r²SCAN on r²SCAN+rVV10 geometries predicts that an m-HfO2 (-111) slab in vacuum (P21/c, 6 cation layers) (Hf-site Ca doping at mid-thickness, 1 Ca and 1 vacant O site per 44 Å² of film, uncapped) (remark: not checked against measurements) has a solution energy (taking up rock-salt CaO and giving off monoclinic HfO2) of 1.607 eV per Ca and an absolute change in vacuum-level offset upon doping of 0.15 eV.